Simulation summary

r2SCAN+rVV10 run on rhombohedral trinickel carbide, O substitutional on C, 1 in 8 finished: ΔE_sub = -0.7 eV
HSE06 run on V5Si (Cmmm), (010) surface, 18.3 Å film finished: work function = 5.1 eV
HSE06 run on pyrite-type SiN2, Se substitutional on N, 1 in 16 finished: a-axis lattice constant = 4.548 angstrom, ⟨dNN⟩ at the dopant site = 1.968 angstrom, relative change in mean atomic volume = 8.953 %
HSE06 run on Hg7CdTe8 (Cm, No. 8), Sb substitutional on Te (site 3 of 8), 1 in 24 (remark: doubtful: it includes the strain energy of another functional's geometry) finished: ΔE_sub = 1.2 eV
PBEsol run on Ni3Sn (P63/mmc), (10-10) surface, 9.1 Å film finished: density of electronic states g(E) within roughly 0.2 eV on either side of the Fermi level = 1.055 states/eV per atom
r2SCAN run on CN(010) slab (Pnnm, No. 58), 7.9 Å film finished: surface energy per unit area = 2.2 J m-2
BLYP run on Ga2BAs2Sb (Imm2), (100) surface, 9.7 Å film finished: VBM depth below vacuum = 4.8 eV
PBEsol run on ZrHfO(11-20) slab (P3m1, No. 156), 8.1 Å film finished: density of electronic states g(E) within roughly 0.2 eV on either side of the Fermi level = 0.633 states/eV per atom